According to ωB97M-V/SMD//B3LYP-D4, the aqueous reaction HF + Si(OH)3(CH2F) → CH3F + SiF(OH)3 (undissociated molecules at 1 mol/L in pure water, no explicit solvent) (remark: checked against only a few measurements; the continuum hydrates HF too weakly) has a reaction Gibbs energy ΔrG at 25 °C of -156.1 kJ mol⁻¹ and a ΔE_rxn (electronic) of -153.1 kJ mol⁻¹.

At the DLPNO-CCSD(T)/CBS//B3LYP-D4 plus ωB97M-V/SMD solvation level, H3PO4(aq) + Al(OH)2(PH2)(H2O)(aq) → P(O)(OH)2(OAl(OH)2(H2O))(aq) + PH3(aq) (undissociated molecules at 1 mol/L in pure water, no explicit solvent) (remark: checked against only a few measurements) shows a reaction Gibbs energy ΔrG at 25 °C of -132.4 kJ mol⁻¹.

At the DLPNO-CCSD(T)/CBS//B3LYP-D4 plus ωB97M-V/SMD solvation level, the reaction of H2O with SiF3(CH2OH) in water to give CH3OH and SiF3(OH) (undissociated molecules at 1 mol/L in pure water, no explicit solvent) (remark: checked against only a few measurements) shows a reaction Gibbs energy ΔrG at 25 °C of -114.0 kJ mol⁻¹.

According to DLPNO-CCSD(T)/CBS//B3LYP-D4 plus ωB97M-V/SMD solvation, the aqueous reaction HF + SiF3(Ge(SiH3)3) → SiF4 + GeH(SiH3)3 (undissociated molecules at 1 mol/L in pure water, no explicit solvent) (remark: checked against only a few measurements; the continuum hydrates HF too weakly) has a reaction Gibbs energy ΔrG at 25 °C of -109.4 kJ mol⁻¹.